Simulation summary

* ilmenite-type zinc metagermanate, -2.25% biaxial strain parallel to (11-20): DFT-r2SCAN median energy of optical transitions 10.98 eV, strain energy E$_s$ 11.76 meV/atom, average in-plane stress (σ$_{xx}$ + σ$_{yy}$)/2 (tensile > 0) -8.410 GPa